DFT results

Compound; Space group; System; Functional; E_vac − E_F [eV]; experimental value
gamma titanium aluminide; -; (1 1 0) surface plane; r²SCAN+rVV10; 4.05; -
Os2TaTi; Fm-3m; (1 1 0) surface plane; r²SCAN+rVV10; 4.79; -
BPt2Sc; P6_222; (11-22) surface plane; DFT-r2SCAN; 4.48; -
GaLuPd; Pnma; (1 0 1) surface plane; DFT-r2SCAN; 3.52; -
L21 Co2GaV; -; (3 3 1) surface plane; DFT-r2SCAN; 4.17; -
cadmium oxide (CdO); Pm-3m; (3 1 0) surface plane; DFT-r2SCAN; 4.92; -
Zr4PtAl; I422; (111) surface; DFT-r2SCAN; 3.87; -
rock-salt thorium monosulfide; -; (1 0 0) surface plane; DFT-r2SCAN; 2.04; ThS (Fm-3m): work function = 3.4 eV (Richardson value, A = 100 A/cm2K2, thermionic emission)
Al2MoTi3; P-3m1; (11-20) surface plane; DFT-r2SCAN; 4.56; -
Ti3Se4; P63/m; (21-30) surface; DFT-PBEsol; 4.63; -
MoNb2; I4/mmm; (1 1 4) surface plane; DFT-r2SCAN; 3.86; -
InN2Zr4; Cmcm; (0 2 3) surface plane; DFT-r2SCAN; 3.42; -
C3Ta2Zr; Immm; (0 1 0) surface plane; DFT-r2SCAN; 3.32; -
Tb5Se4; R-3m; (0001) surface; DFT-r2SCAN; 3.48; -
Ga2Th; I4_1/amd; (1 0 5) surface plane; DFT-r2SCAN; 4.00; -
ZrIn3; I4/mmm; (116) surface; DFT-r2SCAN; 4.13; -
CePd2Sn3; Pbcm; (201) surface; DFT-r2SCAN; 4.05; -
ThCr2Si2-type Co2ScSi2; -; (1 0 5) surface plane, no spin; DFT-r2SCAN; 4.18; -
Co4Fe5; I4/mmm; (2 1 0) surface plane; DFT-r2SCAN; 4.28; -
Cu4FeSe4; I-42m; (105) surface; DFT-r2SCAN; 5.50; -
CSiTi2 MAX phase; -; (10-10) surface plane; DFT-PBEsol; 4.17; -
Be4V; I4/mmm; (1 1 4) surface plane; DFT-r2SCAN; 4.66; -
In4Sb3Se; I-42m; (1 0 3) surface plane; r²SCAN+rVV10; 4.19; -
Sc2SnC; P63/mmc; (10-10) surface; DFT-r2SCAN; 3.30; -